Computed values

Task: estimate the GGA-PBE result for Ga6N5P in Cm (+1.5% uniaxial strain along [010]).
Answer: calculated E_g 0.00 eV

Q: What does HSE give for As1 Mg3 P1 in Cmme, orthorhombic (+2.4% strain along the [001] axis, no transverse cell relaxation)?
A: The calculated E_g is 1.07 eV.